Simulation summary

When the reaction SiH4(g) + Cl* → H* + SiH3Cl(g) (exchange with a surface group; the two bonds swap partners) at a surface Si atom on Cl-passivated Si(001)-(2×1) with −3.0% biaxial in-plane strain (slab model with a 2.22 nm² lateral cell) is calculated with RPBE//r2SCAN+rVV10 (remark: not checked against measurements), the adsorption energy before reaction (negative if bound) is 0.11 eV, the reaction energy (from the separated reactants to the separated products) is -0.27 eV and the reaction energy (from the separated reactants to the adsorbed products, before desorption) is 1.03 eV. We ran ωB97M-V//r2SCAN+rVV10 on the reaction O-H* + MoOCl4 → O-MoOCl3* + HCl (first ligand exchange) on α-cristobalite SiO2(101) with 4.9 single silanols per nm² (1.63 nm² cell) (remark: not checked against measurements) and found that its adsorption energy before reaction (negative if bound) is -0.97 eV, its reaction energy (from the separated reactants to the separated products) is -0.17 eV, its reaction energy (from the separated reactants to the separated products, at the best site found) is -0.44 eV, its reaction energy (from the separated reactants to the adsorbed products, before desorption) is -0.80 eV and its desorption energy of the gaseous product is 0.62 eV.